Calculations on defect complex V_O + 2 H near the heterointerface of an amorphous HfO2 film on amorphous SiO2 (2.7 Å into the amorphous HfO2 from interface 1) with TASK (remark: one site in one model; the passivant doesn't stay bonded at the defect; the same calculation in HSE06 missed its lab check) yield a transition level above valence band of amorphous HfO2 (+4/+2) of 1.93 eV.
Calculations on an O vacancy with added H near the interface of amorphous HfO2 on amorphous Al2O3 (0.9 Å into the amorphous Al2O3 from interface 1) with DFT (r2SCAN) (remark: one site in one model; a metastable level in HSE06; the glass itself may hold the carrier; the same calculation in HSE06 missed its lab check) yield a transition level above valence band of amorphous HfO2 (+1/0) of 4.20 eV.